{"formula": "Fm-3m Rb2Te(110) on I-42d CuInSe2(110)", "xc": "r²SCAN+rVV10 with HSE06 band edges", "valence offset (film less substrate) [eV]": -0.717, "conduction offset (film less substrate) [eV]": 1.06}